Simulation summary

[PBEsol on rescaled r2SCAN geometries] Ni-Al compound NiAl (Pm-3m), freestanding 1.42-nm-thick (110)-oriented thin film, 7 atomic layers, 300 K, current along [1-10] (remark: not checked against measurements): ballistic electrical conductance per unit width with a rigid -0.2 eV shift of the Fermi level = 15.4 G₀/nm, ballistic electrical conductance per unit width with a rigid -0.1 eV shift of the Fermi level = 15.8 G₀/nm, ballistic electrical conductance per unit width with a rigid +0.1 eV shift of the Fermi level = 17.7 G₀/nm, ballistic electrical conductance per unit width with a rigid +0.2 eV shift of the Fermi level = 17.8 G₀/nm
[RPBE on rescaled r2SCAN geometries] Cu (Fm-3m), freestanding 3.93-nm-thick (100)-oriented thin film, 22 atomic layers, 300 K, current along [001] (remark: not checked against measurements): ballistic conductance per unit width = 53.7 G₀/nm, Sharvin conductance per unit area = 1.03 ×10¹⁵ S/m², ballistic conductance per area normalized to the bulk value = 0.981, fraction of bulk conductivity at the same constant scattering time = 0.952
[PBEsol on rescaled r2SCAN geometries] molybdenum silicide (MoSi2) (I4/mmm), freestanding 0.91-nm-thick (110)-oriented thin film, 4 atomic layers, 300 K, current along [1-1-1] (remark: not checked against measurements): ballistic conductance per unit width = 4.96 G₀/nm, Sharvin conductance per unit area = 0.425 ×10¹⁵ S/m², ballistic conductance per area normalized to the bulk value = 2.73, fraction of bulk conductivity at the same constant scattering time = 1.91
[r2SCAN] Rh (Fm-3m), free-standing 1.1 nm thick (111) film, 5 atomic layers, with 8 F atoms/nm² adsorbed in an ordered layer on the top face, 300 K, current along [1-21] (remark: not checked against measurements): ballistic conductance per unit width = 21.1 G₀/nm, Sharvin conductance per unit area = 1.49 ×10¹⁵ S/m², ballistic conductance per area normalized to the bulk value = 0.644, fraction of bulk conductivity at the same constant scattering time = 0.489
[RPBE on rescaled r2SCAN geometries] Ti-Al compound TiAl (P4/mmm), freestanding 1.02-nm-thick (001)-oriented thin film, indices of the four-atom cell, 5 atomic layers, both faces Al-terminated, 300 K, current along [100] (remark: not checked against measurements): ballistic electrical conductance per unit width with a rigid -0.2 eV shift of the Fermi level = 11.1 G₀/nm, ballistic electrical conductance per unit width with a rigid -0.1 eV shift of the Fermi level = 11.3 G₀/nm, ballistic electrical conductance per unit width with a rigid +0.1 eV shift of the Fermi level = 5.88 G₀/nm, ballistic electrical conductance per unit width with a rigid +0.2 eV shift of the Fermi level = 4.13 G₀/nm
[r2SCAN] CoSi (P213), free-standing 0.22 nm thick (100) film, 4 atomic layers, both faces Co/Si-terminated and cut 0.87 Å above the next Co/Si layer, 300 K, current along the less conductive in-plane <100> axis (remark: not checked against measurements; the relaxation wasn't fully converged; magnetic here, unlike the bulk, perhaps spuriously; functionals differ widely on its moments): ballistic conductance per unit width = 3.95 G₀/nm, Sharvin conductance per unit area = 1.40 ×10¹⁵ S/m², ballistic conductance per area normalized to the bulk value = 21.3, fraction of bulk conductivity at the same constant scattering time = 80.3, relative contribution of the majority spin channel to the total ballistic conductance = 52 %
[RPBE on rescaled r2SCAN geometries] Ru (P6_3/mmc), freestanding 0.7-nm-thick (10-10)-oriented thin film, 6 atomic layers, both faces Ru-terminated and cut 0.78 Å above the next layer, 300 K, current along [1-210] (remark: not checked against measurements; functionals differ widely on its moments): ballistic conductance per unit width = 16.0 G₀/nm, Sharvin conductance per unit area = 1.74 ×10¹⁵ S/m², ballistic conductance per area normalized to the bulk value = 1.21, fraction of bulk conductivity at the same constant scattering time = 0.792, relative contribution of the majority spin channel to the total ballistic conductance = 49 %
[PBEsol + non-self-consistent spin-orbit coupling on rescaled r2SCAN geometries] MoP (P-6m2), free-standing 0.8 nm thick (0001) film, 5 atomic layers, both faces P-terminated, 300 K, current along [11-20] (remark: not checked against measurements): ballistic electrical conductance per unit width with a rigid -0.2 eV shift of the Fermi level = 10.4 G₀/nm, ballistic electrical conductance per unit width with a rigid -0.1 eV shift of the Fermi level = 10.1 G₀/nm, ballistic electrical conductance per unit width with a rigid +0.1 eV shift of the Fermi level = 5.72 G₀/nm, ballistic electrical conductance per unit width with a rigid +0.2 eV shift of the Fermi level = 3.71 G₀/nm
[RPBE on rescaled PBEsol geometries] Co-Al compound CoAl (Pm-3m), freestanding 3.02-nm-thick (111)-oriented thin film, 37 atomic layers, both faces Al-terminated, 300 K, current along [10-1] (remark: not checked against measurements): ballistic electrical conductance per unit width with a rigid -0.2 eV shift of the Fermi level = 15.6 G₀/nm, ballistic electrical conductance per unit width with a rigid -0.1 eV shift of the Fermi level = 16.2 G₀/nm, ballistic electrical conductance per unit width with a rigid +0.1 eV shift of the Fermi level = 16.0 G₀/nm, ballistic electrical conductance per unit width with a rigid +0.2 eV shift of the Fermi level = 19.7 G₀/nm
[r2SCAN] Ir-Al compound IrAl (Pm-3m), freestanding 1.48-nm-thick (110)-oriented thin film, 7 atomic layers, 300 K, current along [001] (remark: not checked against measurements): ballistic electrical conductance per unit width with a rigid -0.2 eV shift of the Fermi level = 12.2 G₀/nm, ballistic electrical conductance per unit width with a rigid -0.1 eV shift of the Fermi level = 11.8 G₀/nm, ballistic electrical conductance per unit width with a rigid +0.1 eV shift of the Fermi level = 10.7 G₀/nm, ballistic electrical conductance per unit width with a rigid +0.2 eV shift of the Fermi level = 9.59 G₀/nm
[RPBE on rescaled r2SCAN geometries] RuSi (Pm-3m), free-standing 1.24 nm thick (110) film, 6 atomic layers, 300 K, current along [1-10] (remark: not checked against measurements): ballistic electrical conductance per unit width with a rigid -0.2 eV shift of the Fermi level = 9.28 G₀/nm, ballistic electrical conductance per unit width with a rigid -0.1 eV shift of the Fermi level = 8.52 G₀/nm, ballistic electrical conductance per unit width with a rigid +0.1 eV shift of the Fermi level = 7.22 G₀/nm, ballistic electrical conductance per unit width with a rigid +0.2 eV shift of the Fermi level = 6.90 G₀/nm
[RPBE on rescaled r2SCAN geometries] Mo (Im-3m), freestanding 0.47-nm-thick (100)-oriented thin film, 3 atomic layers, 300 K, current along [001] (remark: not checked against measurements): ballistic conductance per unit width = 8.92 G₀/nm, Sharvin conductance per unit area = 1.45 ×10¹⁵ S/m², ballistic conductance per area normalized to the bulk value = 1.16, fraction of bulk conductivity at the same constant scattering time = 0.756, relative contribution of the majority spin channel to the total ballistic conductance = 63 %